Computed values

r²SCAN+rVV10 predicts that the short-circuited Ir/o-Hf0.5Zr0.5O2/Ir heterostructure (polar Pca2_1 phase, all layers (111)-oriented) (6 cation planes thick, ordered alloy, fcc Ir strained to fit the film, abrupt single-domain model, polarization counted from cubic fluorite, with 1/2 N added for each outermost cation at its top interface, polarized toward the top interface, at the interface that the polarization points away from) (remark: not checked against measurements) has a distance from the film's outermost cations to the electrode's first plane of 2.96 Å, a buckling of the electrode's first plane of 0.14 Å, a Bader charge of the nearer half of the electrode of 0.79 e/nm², a mean Bader charge of the film's outermost O of -1.21 e and a greatest height of the film's O beyond its outermost cations of 1.02 Å.

r²SCAN+rVV10 predicts that an Ir(001) top electrode / P4mm PbTiO3(001) / SrO-terminated SrRuO3(001) bottom electrode stack under short-circuit conditions (17 cation planes thick, ending in TiO2, cubic perovskite SrRuO3 and fcc Ir strained to fit the film, abrupt single-domain model, polarized away from the top interface, reached by spontaneous reversal from the opposite polarity, at the interface that the polarization points toward) (remark: not checked against measurements; the film reconstructed here) has a distance from the film's outermost cations to the electrode's first plane of 1.94 Å, a buckling of the electrode's first plane of 0.29 Å, a Bader charge of the nearer half of the electrode of -0.20 e/nm², a mean Bader charge of the film's outermost O of -1.29 e and a greatest height of the film's O beyond its outermost cations of -0.20 Å.

r²SCAN+rVV10 predicts that a zero-bias junction of w-ZnO(0001) with Ta-terminated TaC(111) on both sides (8 cation planes thick, rock-salt TaC strained to fit the film, single domain, at the interface that the polarization points away from) (remark: not checked against measurements; an interface reacted) has a distance from the film's outermost cations to the electrode's first plane of 2.71 Å, a buckling of the electrode's first plane of 0.00 Å, a Bader charge of the nearer half of the electrode of 4.40 e/nm², a mean Bader charge of the film's outermost O of -1.30 e and a greatest height of the film's O beyond its outermost cations of 0.65 Å.

r²SCAN+rVV10 gives a shorted Mo(110)/w-Al0.67Sc0.33N(0001)/Al(111) stack, listed bottom/film/top (8 cation planes thick, ordered alloy with zigzag chains of the rarer cation, bcc Mo and fcc Al strained to fit the film, abrupt single-domain model, polarized away from the top interface, at the interface that the polarization points away from) (remark: not checked against measurements; an electrode reconstructed) a distance from the film's outermost cations to the electrode's first plane of 2.59 Å, a buckling of the electrode's first plane of 0.86 Å, a Bader charge of the nearer half of the electrode of 5.79 e/nm², a mean Bader charge of the film's outermost N of -2.28 e and a greatest height of the film's N beyond its outermost cations of 0.58 Å.

r²SCAN+rVV10 gives a short-circuited Pt(001)/BaTiO3(001)/Pt(001) capacitor with a tetragonal P4mm film (17 cation planes thick, ending in BaO, at -3% biaxial strain, fcc Pt strained to fit the film, abrupt single-domain model, at the interface that the polarization points away from) (remark: not checked against measurements) a distance from the film's outermost cations to the electrode's first plane of 2.78 Å, a buckling of the electrode's first plane of 0.43 Å, a Bader charge of the nearer half of the electrode of 0.24 e/nm², a mean Bader charge of the film's outermost O of -1.15 e and a greatest height of the film's O beyond its outermost cations of 0.52 Å.

r²SCAN+rVV10 gives a shorted capacitor of wurtzite Al0.86B0.14N (0001) between N-ended VN(111) electrodes (8 cation planes thick, ordered alloy with zigzag chains of the rarer cation, rock-salt VN strained to fit the film, single domain, at the interface that the polarization points toward) (remark: not checked against measurements; an electrode reconstructed; an interface reacted) a distance from the film's outermost cations to the electrode's first plane of 1.87 Å, a buckling of the electrode's first plane of 0.12 Å, a Bader charge of the nearer half of the electrode of -6.70 e/nm², a mean Bader charge of the film's outermost N of -2.34 e and a greatest height of the film's N beyond its outermost cations of -0.49 Å.

r²SCAN+rVV10 predicts that a shorted capacitor of wurtzite Al0.67Sc0.33N (0001) between Ru(0001) electrodes (8 cation planes thick, ordered alloy with zigzag chains of the rarer cation, hcp Ru strained to fit the film, abrupt single-domain model, with 1/3 N added for each outermost cation at its top interface, polarized away from the top interface, at the interface that the polarization points toward) (remark: not checked against measurements) has a distance from the film's outermost cations to the electrode's first plane of 2.54 Å, a buckling of the electrode's first plane of 0.20 Å, a Bader charge of the nearer half of the electrode of -4.14 e/nm², a mean Bader charge of the film's outermost N of -2.20 e and a greatest height of the film's N beyond its outermost cations of -0.41 Å.

r²SCAN+rVV10 gives a short-circuited Al(001)/PbZr0.5Ti0.5O3(001)/Al(001) capacitor with a tetragonal P4mm film (16 cation planes thick, ending in (Zr,Ti)O2 below and PbO above, ordered alloy, fcc Al strained to fit the film, abrupt single-domain model, polarized away from the top interface, at the interface that the polarization points toward) (remark: not checked against measurements) a distance from the film's outermost cations to the electrode's first plane of 2.48 Å, a buckling of the electrode's first plane of 0.02 Å, a Bader charge of the nearer half of the electrode of -1.10 e/nm², a mean Bader charge of the film's outermost O of -1.29 e and a greatest height of the film's O beyond its outermost cations of -0.40 Å.